Compound	Space group	Method	Remark	Total magnetic moment per atom [μB/atom]
FeCo4Al3	P4/mmm	r²SCAN	the magnetic order is undecided	0.68